Calculated properties

Compound, Space group, experiment, Functional, Remark, E_f [eV per atom]
Sr4PbS5, I4/m, -, GGA-PBEsol, -, -1.89
Au3Mn2, I4/mmm, -, r²SCAN, not the ground state, -0.30
Ti3Te5Se, R3, -, rMS-RPBEl, doubtful: it includes the strain energy of another functional's geometry, -0.78
Ti2TaRh3, P4/mmm, -, GGA-PBEsol, -, -0.66
TiAgAl6, P4/mmm, -, rMS-RPBEl, -, -0.15
SrPbSb2O4Cl2, Amm2, -, TM, -, -1.88
TaNbAsSb, Pc, -, HSE, -, -0.42
YGaAlAs3, C222_1, -, LDA, -, -0.49
MgCu2SiS3Se, Cm, -, MS0, -, -0.69
Cd4MgTe5, R-3m, -, GAM, -, -0.14
rock-salt magnesium selenide, Fm-3m, "formation enthalpy = -272 kJ/mol, or -1.41 eV/atom (NaCl type (B1), 298 K)", GGA-PBEsol, -, -1.27
Ti3TaAl2C2, P3m1, -, PET-OMat-S (machine-learned potential), -, -0.71
W3Ir, Pm-3n, -, BEEF-vdW, -, 0.00
NaLuPo2, R-3m, -, revTPSS, doubtful: it includes the strain energy of another functional's geometry, -1.09
Y2Pt3PdGa2, P3m1, -, GGA-PBEsol, -, -1.02
Co2AgGa2, P-3m1, -, LAK, doubtful: it includes the strain energy of another functional's geometry, 0.25
Pd2NiSn, P4/mmm, -, MS-B86bl, -, -0.40
CdHg3H4Br4, P1, -, GGA-PBEsol, -, -0.36
Nb2RuN, P-6m2, -, r2SCAN+rVV10, -, -0.53
CaPdNiP2, I-4m2, -, GGA-PBEsol, -, -0.89
Mo3GaC2, P6_3/mmc, -, HSE, -, -0.02
Ag3PSe4, P-43m, -, GGA-PBEsol, -, -0.02
Ta2VIr3Rh3Zn3, Imm2, -, vdW-DF2, -, -0.50
RuPdZnGa, F-43m, -, r2SCAN+rVV10, -, -0.43
CaCuPN, P4/nmm, -, MACE-MPA-0 (machine-learned potential), -, -0.77
RbKZn2P2, P-3m1, -, HSE, -, -0.50
Ag3Au3O4, R-3m, -, HSE, -, 0.16
CdI2-type tin diselenide, -, formation enthalpy = -124.7 kJ/mol (298 K), PET-OMat-S (machine-learned potential), doubtful: it includes the strain energy of another functional's geometry, -0.33
Au3In, Pm-3m, -, GGA-PBEsol, -, -0.11
Na2Cu2ZrO4, C2/m, -, SevenNet-0 (machine-learned potential), -, -1.77
K2ZrH6, P-62m, -, LDA, doubtful: it includes the strain energy of another functional's geometry, -0.51
Mg2Zn3STe4, R3m, -, r²SCAN, -, -0.77